Computed values

TiCd11Hg12O24 (C2/m, monoclinic) / DFT-r2SCAN / density 8.70 g/cm³ / energy above competing phases 45 meV/atom / cohesive energy 2.83 eV/atom / states at Fermi level 0.09 per eV per atom
Hg2BeTe3 (Cmc21) / r2SCAN+rVV10 / density 7.36 g/cm³ / energy above competing phases 13 meV/atom / cohesive energy 2.40 eV/atom
WFe2O6 (P42/mnm, tetragonal) / r2SCAN+U / density 6.73 g/cm³ / energy above competing phases 13 meV/atom
HgMgSe2 (I-42d, tetragonal) / r2SCAN+rVV10 / density 5.79 g/cm³ / energy above competing phases 36 meV/atom / cohesive energy 2.82 eV/atom
Au2Ta3N (P4132, cubic) / DFT-r2SCAN / density 17.68 g/cm³ / energy above competing phases 29 meV/atom / cohesive energy 6.45 eV/atom / states at Fermi level 0.70 per eV per atom
K2Ba2Te2O9 (P63/mmc) / DFT-r2SCAN / density 4.76 g/cm³ / energy above competing phases -29 meV/atom / cohesive energy 4.37 eV/atom
Co2CaSi3 (I4/mmm, tetragonal) / DFT-r2SCAN / density 4.47 g/cm³ / energy above competing phases 151 meV/atom / cohesive energy 4.62 eV/atom / states at Fermi level 0.51 per eV per atom
half-Heusler InLiGe / r2SCAN+rVV10 / density 5.18 g/cm³ / energy above competing phases -70 meV/atom / cohesive energy 3.09 eV/atom / states at Fermi level 0.00 per eV per atom
Pd2Se3 (Cmcm, orthorhombic) / r2SCAN+rVV10 / density 6.57 g/cm³ / energy above competing phases 27 meV/atom / cohesive energy 3.72 eV/atom
MnFeCo6 (Amm2) / r2SCAN+rVV10 / density 8.57 g/cm³ / energy above competing phases 11 meV/atom / cohesive energy 4.90 eV/atom / states at Fermi level 0.69 per eV per atom
Fe5B2P (I4/mcm, tetragonal) / DFT-r2SCAN / density 7.11 g/cm³ / energy above competing phases -3 meV/atom / cohesive energy 5.18 eV/atom / states at Fermi level 0.57 per eV per atom
AlInAg2Te2Se2 (C2, monoclinic) / r2SCAN+rVV10 / density 5.56 g/cm³ / energy above competing phases 48 meV/atom / cohesive energy 3.36 eV/atom